Simulation summary

[HSE06] rutile GeO2 in P42/mnm, Mn on Ge's site, charge -1, spin 2, about D2h symmetry, nucleus: Mn with 6 O at 1.92 to 2.04 Å, part of the defect and with the most spin (remark: not checked against measurements): e²Qq/h (⁵⁵Mn) = -83.4 MHz, EFG asymmetry parameter η = 0.48
[PBEsol on HSE06 geometries] A-type La2O3, manganese substituting for lanthanum, charge +1, spin 3/2, about Cs symmetry, nucleus: Mn with 4 O at 1.76 to 1.83 Å, part of the defect and with the most spin (remark: not checked against measurements; this charge is never the stable one): e²Qq/h (⁵⁵Mn) = 66.4 MHz
[HSE06] InGaZnO4 in P2/m, Mn on Ga's site, Ga and Zn ordered in rows, charge -1, spin 5/2, about Cs symmetry, nucleus: Mn with 5 O at 2.06 to 2.27 Å, part of the defect and with the most spin (remark: not checked against measurements; rough, as it's sensitive to the k-mesh; the sign means little, as η is near 1): e²Qq/h (⁵⁵Mn) = -12.5 MHz, EFG asymmetry parameter η = 0.99
[HSE06] Ga1 N1, indium–manganese defect pair (In_Ga–Mn_Ga), charge +1, spin 3/2, about C1 symmetry, nucleus: Mn with 4 N at 1.86 to 1.93 Å, part of the defect and with the most spin (remark: not checked against measurements): e²Qq/h (⁵⁵Mn) = -57.9 MHz, EFG asymmetry parameter η = 0.77
[HSE06] rutile TiO2 in P4_2/mnm, manganese substituting for titanium, charge -2, spin 5/2, about D2h symmetry, nucleus: Mn with 6 O at 2.07 to 2.11 Å, part of the defect and with the most spin (remark: not checked against measurements): e²Qq/h (⁵⁵Mn) = 16.9 MHz, EFG asymmetry parameter η = 0.29
[HSE06] zinc-blende SiGe in F-43m, Mn on Si's site, an ordered alloy, charge -2, spin 5/2, about Td symmetry, nucleus: Mn with 4 Ge at 2.46 Å, part of the defect and with the most spin (remark: not checked against measurements): e²Qq/h (⁵⁵Mn) = 0.00 MHz
[r2SCAN on HSE06 geometries] Al1 N1, manganese substituting for aluminum, charge +2, spin 1, about C3v symmetry, nucleus: Mn with 4 N at 1.80 to 1.81 Å, part of the defect and with the most spin (remark: not checked against measurements): e²Qq/h (⁵⁵Mn) = 3.32 MHz